TiTaO4 (P-4m2) by GGA-PBE → density of states within about 0.2 eV of the Fermi level 0.693 states/eV per atom, spin polarisation near the Fermi level 83.68 %, largest spin moment on one atom 0.554 μB
MgReN2 (P63/mmc) by r²SCAN → density 10.14 g/cm³, mean distance to the nearest neighbour 2.140 Å, lattice constant a 2.902 Å, lattice constant c 10.72 Å, mean distance from the Mg site to its 6 nearest neighbours 2.155 Å
Nb2CN (P4/mmm), +3% shear, axes [001] and [110] by optB88-vdW → mean Fermi velocity 7.428 10⁵ m/s, energy relative to the unstrained cell 4.039 meV/atom, shear stress 3.928 GPa
Al2B3N3P2 (Cm), at 20 gigapascals by GGA-PBE (remark: doubtful) → hole mass (harmonic mean over directions) 0.439 m_e